Relaxed structures from a DFT study of Mo on Al's site near the interface of amorphous Al2O3 on monolayer MoS2

They can include metastable forms and reference structures, such as a clean host or a free molecule. Learned potentials proposed many of the starting structures, and made any amorphous part.

A periodic cell (Al59H8Mo17O94S32, charge +3), relaxed in HSE06+D3(BJ):
210
Lattice="12.6898 0 0 0 10.9897 0 0 0 19.6064" pbc="T T T"
S 3.722 1.749 1.59
S 6.896 1.748 1.596
S 10.06 1.748 1.613
S 2.125 4.49 1.598
S 5.31 4.491 1.589
S 8.481 4.492 1.597
S 11.651 4.495 1.595
S 0.546 7.243 1.573
S 3.733 7.232 1.577
S 6.895 7.24 1.599
S 10.054 7.248 1.594
S 2.137 9.989 1.589
S 5.318 9.99 1.592
S 8.475 9.99 1.603
S 11.618 9.99 1.617
S 0.518 1.754 1.664
Mo 2.139 0.833 3.131
Mo 5.307 0.833 3.129
Mo 8.471 0.83 3.141
Mo 3.722 3.579 3.127
Mo 6.894 3.578 3.135
Mo 10.067 3.59 3.144
Mo 2.138 6.333 3.115
Mo 5.306 6.318 3.13
Mo 8.478 6.321 3.133
Mo 11.654 6.333 3.118
Mo 0.536 9.067 3.118
Mo 3.731 9.061 3.115
Mo 6.894 9.073 3.139
Mo 10.054 9.072 3.147
Mo 11.635 0.821 3.159
Mo 0.543 3.598 3.157
S 2.132 9.965 4.622
S 0.546 1.746 4.681
S 3.722 1.745 4.658
S 6.884 1.749 4.675
S 10.059 1.755 4.677
S 2.144 4.517 4.666
S 5.304 4.489 4.668
S 8.476 4.495 4.679
S 11.651 4.531 4.663
S 0.553 7.242 4.655
S 3.72 7.239 4.66
S 6.889 7.237 4.67
S 10.07 7.237 4.664
S 5.3 9.987 4.665
S 8.471 9.988 4.686
S 11.653 9.973 4.682
H 1.819 10.714 6.605
H 8.444 7.21 6.707
H 9.036 0.9 6.847
H 3.012 2.349 7.043
O 2.184 2.703 7.404
O 11.306 3.463 7.357
O 2.097 10.981 7.491
O 8.604 7.049 7.645
O 11.707 6.553 7.69
O 9.252 1.155 7.752
O 5.07 2.149 7.791
O 10.556 9.183 7.797
O 0.758 8.893 7.883
O 12.16 0.695 7.992
Al 10.879 1.969 8.016
O 6.748 4.773 8.002
O 4.013 4.965 8.001
O 1.106 5.321 7.983
Al 12.037 4.837 8.095
Al 10.312 7.537 8.188
Al 1.212 1.375 8.296
Al 5.396 3.777 8.313
Al 2.41 4.234 8.318
Al 0.811 7.121 8.273
O 2.733 7.582 8.336
Al 12.034 9.88 8.272
Al 5.133 0.56 8.443
O 6.73 10.723 8.405
Al 7.182 6.329 8.5
O 5.732 7.439 8.495
Al 2.502 9.403 8.468
O 4.304 9.947 8.475
Al 4.131 6.611 8.708
Al 8.181 0.473 9.042
O 0.495 2.694 9.325
Al 5.743 9.085 9.285
O 2.348 1.129 9.681
O 10.31 2.391 9.769
O 11.7 4.748 9.844
O 10.196 7.133 9.879
O 2.777 3.903 10.02
O 0.324 7.253 9.999
O 12.159 9.848 10.079
O 7.642 1.837 10.187
O 5.366 3.608 10.153
O 7.597 6.389 10.216
O 4.957 0.753 10.273
O 2.206 9.662 10.277
O 9.387 10.892 10.258
O 3.96 6.233 10.481
O 7.026 9.392 10.543
Al 1.859 2.562 10.588
Al 11.948 3.098 10.579
Al 11.64 6.303 10.72
Al 3.276 0.127 10.825
O 4.763 8.658 10.838
Al 5.926 2.094 10.881
Al 0.702 8.746 10.922
Al 11.105 10.894 10.938
Al 4.071 4.563 11.099
Mo 9.117 2.737 11.199
Al 9.023 7.036 11.259
O 12.111 1.262 11.397
O 8.026 4.039 11.457
Al 6.885 5.511 11.544
Al 8.394 10.017 11.481
Al 3.552 7.598 11.569
O 0.636 3.23 11.783
O 10.648 3.561 11.888
Al 5.792 9.722 11.911
O 9.255 8.613 11.993
O 2.616 1.672 12.077
O 10.348 6.189 12.07
O 1.885 7.873 12.114
O 12.66 5.679 12.235
O 5.502 4.838 12.33
O 12.186 8.419 12.352
O 4.115 10.48 12.356
O 7.164 10.981 12.4
O 5.762 2.252 12.641
O 2.943 4.375 12.573
O 7.839 6.446 12.645
O 10.452 10.576 12.569
O 9.044 1.806 12.696
Al 0.651 1.598 12.78
Al 1.013 4.426 13.073
Al 10.902 4.918 13.096
Al 0.571 7.13 13.121
O 4.072 7.041 13.233
Al 10.667 8.879 13.213
O 6.238 8.774 13.351
O 1.354 0.033 13.576
Al 10.357 0.934 13.645
Al 3.147 2.684 13.613
Al 6.702 1.099 13.742
Al 3.127 10.795 13.74
Al 5.9 3.793 13.836
O 11.961 1.522 14.027
Al 3.397 5.559 13.999
O 1.425 2.848 14.086
O 9.493 4.732 14.221
O 1.595 5.799 14.155
Al 8.102 5.846 14.229
O 12.127 4.325 14.269
Al 4.836 8.221 14.28
O 3.713 1.243 14.596
O 4.224 3.881 14.55
O 12.22 7.169 14.629
O 9.511 8.425 14.585
O 6.88 2.55 14.763
O 6.595 5.175 14.754
O 3.578 9.428 14.812
O 11.603 9.783 14.827
Al 7.264 9.142 14.895
O 6.59 10.832 14.97
Al 0.264 10.897 14.976
O 9.548 0.468 15.069
Al 12.524 2.793 15.348
Al 12.688 5.628 15.633
O 3.732 6.014 15.714
O 5.902 8.201 15.652
O 8.352 6.534 15.866
Al 9.979 7.171 15.947
Al 9.809 4.319 15.968
Al 12.525 8.324 15.994
O 1.124 9.561 15.984
Al 9.993 9.803 15.955
O 10.712 2.795 16.127
O 0.484 1.239 16.157
O 10.908 5.677 16.292
Al 4.015 1.386 16.37
Al 2.829 9.502 16.422
O 8.196 9.633 16.383
O 0.566 4.085 16.465
Al 4.171 4.42 16.505
Al 9.729 1.397 16.579
Al 6.926 2.709 16.591
Al 6.981 5.436 16.645
O 3.221 2.898 16.747
O 0.924 6.929 16.668
O 8.248 4.068 16.752
O 10.909 8.381 16.792
Al 6.951 10.982 16.77
O 5.652 1.325 16.917
O 5.788 4.048 16.97
Al 2.63 6.627 17
O 2.936 0.146 17.121
O 8.073 1.402 17.138
O 10.533 0.016 17.296
Al 5.472 8.028 17.335
O 3.556 8.153 17.32
Al 1.295 0.741 17.622
Al 1.866 3.702 17.552
O 6.184 6.554 17.732
O 2.873 5.102 17.839
O 5.938 9.728 17.834
H 11.295 10.845 17.888
O 1.419 2.296 18.531
O 0.248 10.672 18.459
H 5.599 10.078 18.667
H 0.389 10.232 19.295
H 0.969 2.277 19.399

A periodic cell (Al59H8Mo17O94S32, charge +2, net moment 1 μB), relaxed in HSE06+D3(BJ):
210
Lattice="12.6898 0 0 0 10.9897 0 0 0 19.6064" pbc="T T T"
S 3.694 1.705 1.586
S 6.865 1.704 1.59
S 10.032 1.704 1.604
S 2.098 4.449 1.597
S 5.281 4.448 1.586
S 8.451 4.449 1.591
S 11.623 4.451 1.59
S 0.518 7.198 1.572
S 3.703 7.189 1.577
S 6.865 7.196 1.595
S 10.026 7.204 1.59
S 2.11 9.944 1.589
S 5.287 9.945 1.589
S 8.446 9.944 1.596
S 11.591 9.944 1.608
S 0.492 1.712 1.654
Mo 2.11 0.79 3.127
Mo 5.278 0.788 3.126
Mo 8.443 0.785 3.133
Mo 11.608 0.777 3.149
Mo 3.693 3.535 3.126
Mo 6.865 3.534 3.13
Mo 10.038 3.545 3.136
Mo 2.109 6.29 3.115
Mo 5.278 6.275 3.127
Mo 8.449 6.277 3.129
Mo 11.625 6.288 3.115
Mo 0.506 9.023 3.115
Mo 3.702 9.017 3.115
Mo 6.866 9.029 3.134
Mo 10.027 9.029 3.141
Mo 0.514 3.553 3.153
S 2.103 9.923 4.621
S 0.517 1.703 4.676
S 3.693 1.7 4.656
S 6.857 1.704 4.669
S 10.03 1.71 4.667
S 5.277 4.445 4.666
S 2.114 4.471 4.665
S 8.449 4.45 4.674
S 11.62 4.483 4.662
S 0.522 7.199 4.654
S 3.692 7.195 4.66
S 6.861 7.194 4.667
S 10.041 7.194 4.66
S 5.273 9.944 4.663
S 8.443 9.945 4.68
S 11.623 9.932 4.676
H 1.764 10.714 6.62
H 8.468 7.167 6.729
H 9.037 0.928 6.839
H 3.05 2.328 7.141
O 2.191 2.688 7.42
O 11.278 3.44 7.379
O 2.074 10.977 7.494
O 11.69 6.509 7.712
O 8.608 7.015 7.67
O 9.243 1.15 7.753
O 5.03 2.138 7.779
O 10.555 9.14 7.774
O 0.741 8.874 7.861
O 12.155 0.677 7.991
O 6.723 4.765 8.038
O 3.992 4.949 8.013
O 1.085 5.299 8.001
Al 10.87 1.953 8.084
Al 12.02 4.792 8.15
Al 10.315 7.507 8.224
Al 1.194 1.371 8.318
Al 5.373 3.759 8.339
Al 2.388 4.217 8.345
Al 0.792 7.102 8.276
O 2.717 7.565 8.32
Al 12.017 9.862 8.268
Al 5.118 0.546 8.435
O 4.285 9.932 8.443
O 6.706 10.7 8.37
Al 7.171 6.324 8.527
O 5.714 7.422 8.479
Al 2.485 9.386 8.451
Al 4.114 6.598 8.713
Al 8.151 0.467 9.032
O 0.482 2.703 9.331
Al 5.736 9.074 9.258
O 2.337 1.132 9.694
O 10.377 2.282 9.826
O 11.662 4.706 9.895
O 10.225 7.118 9.918
O 2.753 3.912 10.045
O 0.318 7.256 9.995
O 7.56 1.79 10.127
O 12.122 9.837 10.066
O 5.319 3.572 10.163
O 7.598 6.441 10.231
O 2.185 9.659 10.248
O 9.378 10.865 10.226
O 4.936 0.723 10.263
O 3.951 6.242 10.489
O 7.035 9.33 10.49
Al 1.838 2.561 10.605
Al 11.915 3.046 10.637
Al 3.265 0.105 10.812
Al 11.67 6.265 10.756
O 4.752 8.675 10.814
Al 5.924 2.059 10.878
Al 0.68 8.758 10.914
Al 11.107 10.941 10.919
Al 4.068 4.566 11.106
Mo 9.033 2.722 11.194
O 8.052 4.107 11.323
Al 9.066 7.02 11.296
O 12.248 1.2 11.386
Al 8.387 9.98 11.424
Al 6.897 5.542 11.547
Al 3.55 7.623 11.572
O 0.636 3.241 11.802
Al 5.802 9.743 11.882
O 10.679 3.336 12.049
O 9.298 8.622 11.999
O 2.628 1.701 12.097
O 10.365 6.088 12.086
O 1.888 7.919 12.118
O 0.067 5.729 12.188
O 5.515 4.861 12.325
O 4.09 10.465 12.34
O 7.152 10.959 12.289
O 12.18 8.457 12.356
O 5.894 2.287 12.628
O 2.951 4.405 12.587
O 10.448 10.675 12.566
O 7.868 6.446 12.663
Al 0.669 1.607 12.793
O 8.836 1.814 12.861
Al 1.013 4.465 13.06
Al 10.805 4.772 13.114
Al 0.571 7.165 13.115
O 4.081 7.08 13.241
Al 10.682 8.985 13.221
O 6.27 8.796 13.322
O 1.367 0.056 13.599
Al 10.306 1.075 13.622
Al 7.057 1.207 13.627
Al 3.138 2.715 13.626
Al 3.14 10.829 13.732
Al 5.923 3.795 13.832
O 11.971 1.537 14.042
Al 3.408 5.591 14
O 1.424 2.886 14.104
O 1.601 5.82 14.178
Al 8.088 5.845 14.25
O 12.121 4.366 14.261
O 9.441 4.694 14.265
Al 4.879 8.272 14.263
O 3.702 1.275 14.594
O 4.242 3.897 14.551
O 12.234 7.208 14.628
O 9.48 8.516 14.583
O 6.939 2.618 14.775
O 6.57 5.214 14.774
O 3.61 9.469 14.813
O 11.627 9.79 14.826
Al 7.37 9.18 14.855
O 6.817 10.914 14.873
Al 0.251 10.95 14.973
O 9.635 0.508 15.101
Al 12.542 2.831 15.341
Al 0.018 5.669 15.607
O 5.959 8.278 15.629
O 3.757 6.038 15.713
O 8.365 6.575 15.855
Al 9.988 7.22 15.928
Al 9.813 4.359 16.01
Al 12.543 8.365 15.981
O 1.132 9.615 16.009
Al 10.019 9.856 15.976
O 0.491 1.279 16.171
O 10.736 2.848 16.162
Al 4.043 1.416 16.345
O 10.915 5.724 16.279
Al 2.846 9.542 16.41
O 8.237 9.664 16.422
O 0.577 4.127 16.46
Al 4.193 4.442 16.491
Al 9.774 1.436 16.604
Al 6.954 2.751 16.58
Al 7.013 0.04 16.701
Al 6.981 5.475 16.656
O 0.946 6.972 16.663
O 3.242 2.924 16.75
O 8.258 4.131 16.805
O 10.924 8.416 16.786
O 5.688 1.342 16.861
O 5.8 4.077 16.994
Al 2.653 6.661 16.988
O 2.968 0.182 17.124
O 8.11 1.455 17.141
O 10.569 0.054 17.339
Al 5.503 8.093 17.302
O 3.58 8.192 17.304
Al 1.882 3.738 17.537
Al 1.327 0.775 17.615
O 6.194 6.614 17.725
O 2.885 5.137 17.835
O 5.954 9.793 17.79
H 11.321 10.879 17.939
O 1.446 2.337 18.531
O 0.298 10.737 18.515
H 5.559 10.188 18.573
H 0.528 10.209 19.277
H 0.964 2.314 19.378

A periodic cell (Al59H8Mo17O94S32, charge +2, net moment 1 μB), relaxed in HSE06+D3(BJ):
210
Lattice="12.6898 0 0 0 10.9897 0 0 0 19.6064" pbc="T T T"
S 3.683 1.708 1.591
S 6.854 1.706 1.595
S 10.02 1.707 1.608
S 2.086 4.452 1.602
S 5.269 4.45 1.591
S 8.44 4.452 1.596
S 11.612 4.454 1.595
S 0.507 7.201 1.577
S 3.692 7.191 1.582
S 6.854 7.199 1.6
S 10.015 7.206 1.595
S 2.099 9.946 1.594
S 5.276 9.948 1.594
S 8.435 9.947 1.601
S 11.58 9.947 1.612
S 0.481 1.715 1.658
Mo 2.099 0.793 3.131
Mo 5.267 0.791 3.13
Mo 8.431 0.788 3.137
Mo 3.682 3.538 3.13
Mo 6.854 3.537 3.135
Mo 10.027 3.548 3.141
Mo 2.098 6.292 3.12
Mo 5.267 6.277 3.132
Mo 8.438 6.28 3.133
Mo 11.614 6.29 3.12
Mo 0.495 9.026 3.119
Mo 3.691 9.02 3.119
Mo 6.855 9.032 3.139
Mo 10.015 9.032 3.146
Mo 11.597 0.78 3.153
Mo 0.502 3.556 3.157
S 2.091 9.926 4.626
S 0.506 1.705 4.681
S 3.682 1.703 4.66
S 6.846 1.706 4.674
S 10.019 1.713 4.671
S 5.265 4.447 4.671
S 2.103 4.474 4.669
S 8.437 4.453 4.679
S 11.608 4.486 4.666
S 0.511 7.202 4.659
S 3.681 7.197 4.665
S 6.85 7.196 4.672
S 10.03 7.196 4.664
S 5.262 9.946 4.668
S 8.432 9.947 4.684
S 11.612 9.935 4.68
H 1.771 10.713 6.625
H 8.478 7.159 6.734
H 9.04 0.935 6.844
H 3.054 2.328 7.143
O 2.196 2.687 7.425
O 11.285 3.439 7.385
O 2.081 10.976 7.5
O 11.696 6.508 7.718
O 8.615 7.011 7.676
O 9.249 1.15 7.759
O 5.036 2.137 7.785
O 10.561 9.138 7.781
O 0.747 8.873 7.867
O 12.161 0.676 7.997
O 6.729 4.764 8.044
O 3.998 4.947 8.019
O 1.092 5.298 8.008
Al 10.876 1.952 8.089
Al 12.026 4.791 8.156
Al 10.321 7.506 8.231
Al 1.2 1.37 8.324
Al 5.378 3.757 8.345
Al 0.798 7.101 8.282
O 2.724 7.564 8.326
Al 12.023 9.861 8.274
Al 5.124 0.545 8.441
Al 2.394 4.216 8.352
O 4.292 9.931 8.448
O 6.713 10.698 8.376
Al 7.177 6.323 8.533
O 5.72 7.421 8.484
Al 2.492 9.386 8.457
Al 4.121 6.597 8.719
Al 8.157 0.466 9.038
O 0.489 2.702 9.338
Al 5.742 9.073 9.263
O 2.343 1.131 9.7
O 10.383 2.28 9.832
O 11.669 4.705 9.901
O 10.231 7.116 9.924
O 0.324 7.255 10.001
O 7.566 1.789 10.133
O 2.76 3.91 10.052
O 12.128 9.836 10.072
O 5.325 3.571 10.169
O 7.605 6.44 10.237
O 9.384 10.864 10.231
O 4.942 0.721 10.269
O 2.191 9.658 10.253
O 3.957 6.24 10.495
O 7.041 9.329 10.496
Al 1.845 2.56 10.611
Al 11.921 3.045 10.642
Al 3.272 0.103 10.817
Al 11.677 6.264 10.763
O 4.758 8.674 10.82
Al 5.93 2.057 10.884
Al 0.686 8.757 10.92
Al 11.113 10.94 10.924
Al 4.075 4.565 11.112
Mo 9.04 2.721 11.199
O 8.058 4.106 11.329
Al 9.073 7.019 11.302
O 12.255 1.199 11.391
Al 8.394 9.979 11.429
Al 6.903 5.54 11.553
Al 3.556 7.622 11.578
O 0.642 3.24 11.808
Al 5.808 9.742 11.887
O 9.304 8.621 12.005
O 2.635 1.7 12.103
O 10.686 3.334 12.055
O 10.371 6.087 12.093
O 1.894 7.918 12.124
O 0.074 5.728 12.194
O 5.522 4.86 12.331
O 4.096 10.463 12.346
O 7.158 10.958 12.294
O 12.186 8.455 12.362
O 5.9 2.285 12.634
O 2.957 4.404 12.594
O 10.455 10.674 12.571
O 7.874 6.444 12.668
Al 0.676 1.606 12.798
O 8.842 1.812 12.867
Al 1.019 4.464 13.066
Al 10.811 4.771 13.12
Al 0.578 7.164 13.121
O 4.088 7.079 13.247
Al 10.688 8.983 13.226
O 6.276 8.795 13.328
O 1.373 0.055 13.605
Al 10.313 1.073 13.628
Al 7.064 1.206 13.633
Al 3.144 2.714 13.633
Al 3.146 10.828 13.738
Al 5.929 3.793 13.838
O 11.977 1.536 14.047
Al 3.414 5.59 14.006
O 1.43 2.885 14.11
O 1.607 5.819 14.184
O 12.127 4.365 14.266
O 9.447 4.692 14.271
Al 8.094 5.843 14.255
Al 4.885 8.271 14.268
O 3.707 1.273 14.6
O 4.248 3.896 14.557
O 12.24 7.207 14.634
O 9.487 8.515 14.589
O 6.945 2.617 14.781
O 6.577 5.212 14.78
O 3.616 9.468 14.818
O 11.634 9.788 14.832
Al 7.376 9.178 14.861
O 6.823 10.913 14.878
Al 0.257 10.949 14.978
O 9.641 0.507 15.107
Al 12.548 2.83 15.346
Al 0.025 5.668 15.612
O 5.965 8.276 15.635
O 3.763 6.037 15.719
O 8.371 6.574 15.86
Al 9.995 7.219 15.934
Al 9.82 4.357 16.015
Al 12.549 8.364 15.986
O 1.138 9.614 16.015
Al 10.026 9.855 15.981
O 0.497 1.278 16.176
O 10.742 2.846 16.167
O 10.921 5.723 16.284
Al 4.048 1.415 16.352
Al 2.852 9.541 16.416
O 8.244 9.663 16.428
O 0.583 4.126 16.465
Al 4.199 4.44 16.497
Al 9.78 1.435 16.61
Al 6.96 2.75 16.586
Al 7.02 0.038 16.707
Al 6.987 5.474 16.662
O 0.953 6.971 16.669
O 3.248 2.922 16.757
O 8.264 4.13 16.811
O 10.931 8.415 16.792
O 5.694 1.341 16.867
O 5.806 4.076 17
Al 2.659 6.66 16.994
O 2.973 0.181 17.131
O 8.117 1.453 17.147
O 10.576 0.053 17.344
Al 5.509 8.091 17.308
O 3.587 8.19 17.31
Al 1.887 3.737 17.543
Al 1.331 0.773 17.62
O 6.2 6.612 17.731
O 2.89 5.136 17.841
O 5.961 9.792 17.796
H 11.329 10.878 17.943
O 1.448 2.335 18.536
O 0.3 10.737 18.521
H 5.565 10.187 18.579
H 0.529 10.206 19.28
H 0.962 2.313 19.381

A periodic cell (Al59H8Mo17O94S32, charge +1, net moment 2 μB), relaxed in HSE06+D3(BJ):
210
Lattice="12.6898 0 0 0 10.9897 0 0 0 19.6064" pbc="T T T"
S 3.705 1.593 1.594
S 6.875 1.592 1.597
S 10.046 1.593 1.607
S 2.112 4.341 1.611
S 5.291 4.335 1.595
S 8.463 4.338 1.597
S 11.639 4.338 1.599
S 0.532 7.084 1.583
S 3.713 7.077 1.586
S 6.877 7.083 1.6
S 10.041 7.091 1.596
S 2.123 9.83 1.594
S 5.296 9.833 1.596
S 8.459 9.832 1.598
S 11.608 9.833 1.609
S 0.509 1.604 1.658
Mo 2.121 0.677 3.133
Mo 5.289 0.675 3.134
Mo 8.455 0.672 3.135
Mo 3.706 3.423 3.136
Mo 6.877 3.423 3.138
Mo 10.05 3.434 3.14
Mo 2.122 6.177 3.129
Mo 5.29 6.163 3.134
Mo 8.462 6.166 3.135
Mo 11.638 6.175 3.125
Mo 0.519 8.912 3.121
Mo 3.714 8.905 3.123
Mo 6.879 8.917 3.137
Mo 10.041 8.918 3.145
Mo 11.625 0.667 3.151
Mo 0.528 3.44 3.164
S 2.115 9.809 4.63
S 0.53 1.589 4.685
S 3.704 1.586 4.665
S 6.872 1.591 4.675
S 10.042 1.599 4.667
S 5.29 4.334 4.675
S 8.462 4.339 4.681
S 2.127 4.357 4.679
S 11.63 4.368 4.672
S 0.533 7.088 4.664
S 3.708 7.083 4.67
S 6.874 7.084 4.671
S 10.053 7.084 4.666
S 5.287 9.831 4.671
S 8.457 9.832 4.683
S 11.636 9.822 4.679
H 1.663 10.733 6.621
H 8.448 7.178 6.738
H 9.038 1.131 6.823
H 3.145 2.297 7.229
O 11.277 3.356 7.44
O 2.258 2.597 7.496
O 2.083 10.903 7.469
O 11.656 6.414 7.708
O 8.587 7.001 7.674
O 10.55 9.067 7.739
O 9.288 1.135 7.753
O 5.045 2.142 7.75
O 0.684 8.792 7.769
O 12.241 0.612 7.96
O 6.66 4.8 7.967
Al 10.948 1.846 8.129
O 3.925 4.894 8.065
O 1.061 5.217 8.064
Al 11.999 4.716 8.202
Al 0.745 7.027 8.244
Al 10.303 7.449 8.236
O 2.701 7.498 8.17
Al 11.997 9.81 8.244
Al 2.403 9.276 8.323
O 6.705 10.618 8.295
Al 5.185 0.572 8.431
Al 1.288 1.28 8.415
Al 5.352 3.765 8.352
Al 2.336 4.11 8.475
Al 7.145 6.32 8.533
O 5.673 7.426 8.479
O 4.221 10.001 8.552
Al 4.075 6.56 8.695
Al 8.134 0.446 8.987
Al 5.756 9.079 9.231
O 0.609 2.641 9.394
O 2.433 0.976 9.812
O 10.616 1.953 9.924
O 11.651 4.605 9.944
O 10.228 7.058 9.926
O 0.264 7.245 9.95
O 7.508 1.8 9.975
O 12.084 9.881 10.029
O 2.794 3.816 10.149
O 2.129 9.465 10.093
O 9.33 10.801 10.148
O 5.062 0.689 10.237
O 5.327 3.611 10.161
O 7.6 6.424 10.216
O 3.89 6.286 10.482
O 6.996 9.304 10.5
Al 3.496 10.644 10.483
Al 1.934 2.417 10.737
Al 12.004 2.967 10.726
Al 11.14 0.145 10.819
Al 11.672 6.202 10.772
O 4.636 8.821 10.754
Al 5.966 2.098 10.861
Al 0.606 8.755 10.874
Al 4.075 4.605 11.146
Mo 9.041 2.559 11.181
O 8.049 4.044 11.324
Al 9.079 7 11.316
O 12.485 1.149 11.438
Al 8.385 9.98 11.387
Al 6.983 5.421 11.515
Al 3.49 7.675 11.557
O 0.691 3.277 11.859
Al 5.809 9.841 11.861
O 9.313 8.638 11.978
O 0.143 5.805 12.142
O 10.377 6.025 12.096
O 1.843 7.996 12.112
O 7.175 0.021 12.247
O 10.742 3.19 12.151
O 2.637 1.799 12.329
O 5.52 4.912 12.321
O 12.141 8.504 12.329
O 4.081 10.515 12.267
O 10.45 10.817 12.481
O 5.897 2.33 12.617
O 2.943 4.532 12.638
O 7.867 6.454 12.636
Al 0.73 1.672 12.892
O 8.769 1.854 12.938
Al 1.005 4.55 13.072
Al 10.704 4.673 13.121
Al 0.533 7.236 13.109
O 4.053 7.196 13.231
Al 10.673 9.118 13.166
O 6.262 8.88 13.286
Al 3.142 0.079 13.607
Al 10.324 1.214 13.581
Al 7.074 1.286 13.608
O 1.37 0.135 13.698
Al 3.115 2.857 13.733
Al 5.909 3.858 13.827
Al 3.382 5.717 14.013
O 11.99 1.607 14.093
O 1.409 3.027 14.217
O 1.563 5.923 14.212
Al 8.06 5.885 14.23
Al 4.839 8.437 14.217
O 12.083 4.456 14.258
O 9.379 4.695 14.294
O 9.457 8.652 14.547
O 3.733 1.401 14.638
O 4.243 4.019 14.59
O 12.188 7.296 14.622
O 3.591 9.646 14.75
O 6.812 0.006 14.85
O 6.898 2.693 14.791
O 6.546 5.285 14.785
Al 7.368 9.259 14.828
O 11.629 9.87 14.801
Al 0.221 0.07 15.019
O 9.67 0.598 15.076
Al 12.532 2.935 15.37
Al 12.678 5.761 15.592
O 5.925 8.384 15.586
O 3.734 6.148 15.723
O 8.355 6.675 15.802
Al 9.985 7.316 15.862
Al 10.005 9.948 15.941
Al 9.789 4.446 16.035
Al 12.518 8.463 15.958
O 1.089 9.726 16.084
O 0.462 1.385 16.229
O 10.724 2.945 16.191
O 10.884 5.817 16.268
Al 2.832 9.676 16.34
Al 4.041 1.519 16.375
O 8.225 9.758 16.409
O 0.537 4.242 16.496
Al 4.184 4.551 16.493
Al 9.773 1.517 16.579
Al 6.938 2.85 16.586
Al 6.959 5.576 16.641
Al 7.008 0.133 16.674
O 0.911 7.078 16.658
O 3.235 3.032 16.781
O 8.234 4.24 16.836
O 10.896 8.507 16.759
O 5.686 1.433 16.897
O 5.783 4.178 17.02
Al 2.618 6.776 16.975
O 2.96 0.282 17.144
O 8.11 1.548 17.116
O 10.561 0.137 17.33
Al 5.469 8.199 17.252
O 3.552 8.317 17.257
Al 1.862 3.848 17.545
Al 1.32 0.861 17.644
O 6.178 6.733 17.697
O 2.852 5.259 17.845
O 5.939 9.89 17.761
H 11.302 10.973 17.941
H 5.464 10.325 18.472
O 1.44 2.441 18.552
O 0.298 10.89 18.634
H 0.543 10.091 19.092
H 0.947 2.417 19.387
